DFT results

With rSCAN, we obtain for TaNbW2 (space group Fm-3m, #225) a heat of formation of -0.06 eV atom⁻¹.
Calculations on OsPdSb (space group F-43m) with PET-OMat-S (machine-learned potential) yield a heat of formation of 0.30 eV atom⁻¹.
Calculations on Cs2NaAlH6 (space group Fm-3m, #225) with SevenNet-0 (machine-learned potential) yield a heat of formation of -0.27 eV atom⁻¹.
Calculations on Ca2MgNSb (space group P4/mmm) with GGA-PBEsol yield a heat of formation of -1.03 eV atom⁻¹.